DFT results

compound & case & method & remark & reaction energy (from the separated reactants to the separated products) [eV] & reaction energy (from the separated reactants to the adsorbed products, before desorption) [eV] & desorption energy of the gaseous product [eV] \\
\hline
fluorinated ($\bar{1}$11) surface of monoclinic HfO$_2$ with 18.3 F atoms per nm² & ligand transfer F* + SOCl2 → Cl* + SOFCl, which hands Cl to a top Hf atom (originally bonded to 5 F and 3 O), 1.31 nm² surface cell & r2SCAN+rVV10 & not checked against measurements; other bonds change too; the starting site has a lower form; the surface is metastable, as it has a lower form & 0.40 & 0.18 & 0.21 \\